DFT results

| Formula | Symmetry | Case | Theory | Remark | Result |
|---|---|---|---|---|---|
| lanthanum nickel germanide La₃Ni₂Ge₂ | No. 71 | (100) surface plane, film 8.5 angstroms in thickness | r²SCAN+rVV10 | - | density of states within about 0.2 eV of the Fermi level 0.851 states/eV per atom |
| Au2Ag3 | Fdd2 | (100) surface, 9.7 Å film | GGA-PBEsol | doubtful: the cells may differ in a second way, such as a distortion that only some of them made, so their differences needn't come from the stated change | surface energy 0.8 J/m2 |